Calculated properties

* chalcopyrite MgSiP2 in I-42d, V on Mg's site: r²SCAN with HSE06 band edges charge-state transition level (+/0) referenced to the VBM 1.10 eV, charge-state transition level (+/0) under the CBM 0.90 eV